With r2SCAN meta-GGA, we obtain for In4Cu in #139 a DOS at EF of 0.34 per eV per atom.
With r2SCAN meta-GGA, we obtain for ScCrNi4 in F-43m a DOS at EF of 0.78 per eV per atom.
With r²SCAN+U, we obtain for RbCoF3 in Cmcm a C44 of 29.1 GPa, a C55 of 29.8 GPa and a C66 of 30.1 GPa.
Calculations on MnBaF6 in #148 with r²SCAN+U yield a shear modulus of 8.6 GPa, a Young's modulus E of 23.1 GPa, a Poisson's ratio ν of 0.34, a mass density of 4.33 g/cc, a modulus of hydrostatic compression of 24.2 GPa and a universal anisotropy of 36. As measured, MnBaF6 (BaGeF6 type, R-3m) has a density of 4.58 g/cm³ (X-ray density).
With r2SCAN meta-GGA, we obtain for TaZrBa2S6 in #166 a Ba 5p orbital occupancy per atom of 6.0, a barycentre of the filled part of the Ba 5p band referenced to the valence band edge Ev of -13.78 eV, a Zr 4d orbital occupancy per atom of 2.8, a Ta 5d orbital occupancy per atom of 3.7, a S 3p orbital occupancy per atom of 4.9 and a barycentre of the filled part of the S 3p band referenced to the valence band edge Ev of -3.31 eV.
Calculations on CaGe(BO3)2 in C2/c with r2SCAN meta-GGA yield a band gap pressure coefficient of 69.3 meV/GPa, a theoretical ∂Eg/∂(ln V) of -8.62 eV, a theoretical direct band gap deformation potential ∂Eg,dir/∂ln V of -9.37 eV and a modulus of hydrostatic compression of 124 GPa.
Calculations on ZrRb2S4 in #61 with r2SCAN meta-GGA yield a r2SCAN-calculated gap in the absence of spin-orbit effects of 2.26 eV.
Calculations on VHfSi in #129 with r2SCAN meta-GGA yield a volume of 15.8 A^3/atom.
Calculations on RuBaAs in #129 with r²SCAN+rVV10 yield a mean Bader charge on barium atoms of 0.95 e, a mean Bader charge on ruthenium atoms of -0.25 e and a mean Bader charge on arsenic atoms of -0.70 e.
With r²SCAN+rVV10, we obtain for Sn2K2S3 in #199 an energy above the convex hull of 46 meV per atom, a cohesive energy Ec of 3.49 eV atom⁻¹, a mass density of 3.13 g/cc and a SOC-corrected formation energy of -0.910 eV atom⁻¹.
With r2SCAN meta-GGA, we obtain for Cu3Mn in #59 a Bader volume averaged over Mn sites of 11.2 Å³ and a Bader volume averaged over Cu sites of 12.6 Å³.
Calculations on Rb3K3PuI8 in R-3m with r²SCAN+U yield a mean Bader charge on rubidium atoms of 0.83 e, a mean Bader charge on potassium atoms of 0.84 e, a mean Bader charge on plutonium atoms of 1.43 e and a mean Bader charge on iodine atoms of -0.81 e.
With HSE06 hybrid DFT, we obtain for RhVGe in #62 a theoretical band gap of 0.00 eV.
Calculations on PdCs2F5 in #123 with HSE06 hybrid DFT yield a theoretical band gap of 3.01 eV.
Calculations on Rh6Hf5Sc in #65 with r2SCAN meta-GGA yield a ρλ product along the least favorable axis of 8.31 ×10⁻¹⁶ Ω m².
Calculations on K4H3Br in #164 with r²SCAN+rVV10 yield an enthalpy of formation of -0.67 eV atom⁻¹.